Calculated properties

In2AlAsSe3 (Cm) was studied in r2SCAN+rVV10, where its net magnetic moment μ equals 0.00 μB/atom. Sr2ZrSe4 (Pbam) was studied in r2SCAN meta-GGA, where its density equals 4.83 g/cm³, its decomposition energy (negative if stable) equals 35 meV atom⁻¹ and its cohesive energy equals 4.77 eV/atom. Within r2SCAN0, ice VIII (H2O) (I41/amd) is found to have a calculated direct band gap of 8.94 eV, a density of 1.58 g/cm³ and a decomposition energy (negative if stable) of 18 meV atom⁻¹. Experiment gives H2O (I41/amd) a density of 1.49 g/cm³ (ice VIII, 110 K, data reduced to 1 atm). Experiment gives H2O (ice, P63/mmc) an optical gap of 7.4 eV (ultraviolet absorption edge). Within r2SCAN+rVV10, NiSe (P4/nmm) is found to have a heat of formation of -0.26 eV/atom. In the lab, NiSe (phase not stated) shows a formation enthalpy of -14.7 kcal/mol, or -0.319 eV/atom (precipitated). Ce3Pr (Pm-3m) was studied in r2SCAN meta-GGA, where its V/N equals 32.5 Å^3/atom. Within r2SCAN+rVV10, Zn2Sc2S5 (Cc) is found to have a V/N of 20.5 Å^3/atom. Within r2SCAN+rVV10, ScAl4Bi4 (P2/m) is found to have a decomposition energy (negative if stable) of 44 meV atom⁻¹, a cohesive energy of 3.44 eV/atom and a DOS at EF of 0.25 per eV per atom. Within r2SCAN+U+rVV10, CrNbO5 (P21/m) is found to have a density of 4.08 g/cm³ and a decomposition energy (negative if stable) of 84 meV atom⁻¹. Cu3AlP2 (I-42d) was studied in r2SCAN+rVV10, where its net magnetic moment μ equals 0.00 μB/atom. Within r2SCAN+U+rVV10, ordered W0.5Mo0.5OCl2 (C2/m) is found to have a shear elastic modulus of 28 GPa and an elastic modulus (E) of 69 GPa. Within r2SCAN meta-GGA, Be2SiON2 (Cmc21) is found to have a V/N of 8.0 Å^3/atom. Within r2SCAN meta-GGA, HfMnZn2 (P3m1) is found to have a decomposition energy (negative if stable) of 75 meV atom⁻¹, a cohesive energy of 3.29 eV/atom and a DOS at EF of 0.52 per eV per atom.